DFT-PBE gives Na2H(OH) in P42/m a net moment of 0.00 μB/atom.
r2SCAN+rVV10 gives GdBi3O4Cl4 in No. 25 a net moment of 0.00 μB/atom.
DFT-r2SCAN gives Li3EuCu5 in No. 155 a net moment of 0.00 μB/atom.
DFT-PBE predicts that CsCuF4 in No. 140 has a net moment of 0.00 μB/atom.
DFT-r2SCAN predicts that BaCu2S2 in No. 164 has a net moment of 0.00 μB/atom.
r2SCAN+rVV10 gives CsTiNbO5 in No. 62 a net moment of 0.00 μB/atom.
DFT-r2SCAN predicts that NpCoGa7 in No. 99 has a net moment of 0.00 μB/atom.
DFT-r2SCAN gives La2TiO5 in No. 107 a net moment of 0.00 μB/atom.
DFT-r2SCAN predicts that HfZrSi4 in Amm2 has a net moment of 0.00 μB/atom.
DFT-r2SCAN predicts that Ti2Cu4Zn in R-3m has a net moment of 0.00 μB/atom.
r2SCAN+U predicts that chromium arsenate in No. 113 has a net moment of 0.00 μB/atom.
DFT-r2SCAN gives Cs4Cd2Br3Cl5 in No. 6 a net moment of 0.00 μB/atom.
r2SCAN+U predicts that LiFeF4 in No. 18 has a net moment of 0.00 μB/atom.
DFT-r2SCAN predicts that CrNiRh in No. 99 has a net moment of 0.00 μB/atom.
DFT-r2SCAN gives Na2HgF6 in P-1 a net moment of 0.00 μB/atom.
DFT-r2SCAN gives LiZr5Sn3 in No. 193 a net moment of 0.00 μB/atom.
r2SCAN+U+rVV10 predicts that inverse spinel cobalt gallate in No. 74 has a net moment of 0.00 μB/atom.
r2SCAN+rVV10 predicts that Cs2AuBr in No. 123 has a net moment of 0.00 μB/atom.
DFT-r2SCAN predicts that Cs2OsO4 in No. 189 has a net moment of 0.00 μB/atom.
DFT-r2SCAN gives Ra3SiO5 in No. 140 a net moment of 0.00 μB/atom.
r2SCAN+U predicts that NiTi2O5 in No. 36 has a net moment of 0.00 μB/atom.
DFT-r2SCAN predicts that CaEu2Cl2F4 in No. 139 has a net moment of 1.56 μB/atom.
DFT-r2SCAN gives LaCoAl2 in No. 63 a net moment of 0.00 μB/atom.
DFT-r2SCAN gives Cs2NiSb2 in Ibam (remark: the magnetic order is undecided) a net moment of 0.04 μB/atom.
r2SCAN+rVV10 gives PbBi2Se4 in No. 166 a net moment of 0.00 μB/atom.
r2SCAN+D3 gives zirconium nitride iodide in No. 14 a net moment of 0.00 μB/atom.
DFT-PBE gives TaAu in P4/nmm a net moment of 0.00 μB/atom.
DFT-r2SCAN gives Mn2NiBi2 in P-4m2 a net moment of 1.65 μB/atom.
DFT-r2SCAN predicts that LuCuTe2 in No. 10 has a net moment of 0.00 μB/atom.
r2SCAN+rVV10 gives Sr2(ClO4)4·5H2O in No. 5 a net moment of 0.00 μB/atom.
DFT-PBE predicts that TlPd2Se3 in No. 164 has a net moment of 0.00 μB/atom.
DFT-r2SCAN predicts that PuAu2Si2 in No. 139 has a net moment of 0.00 μB/atom.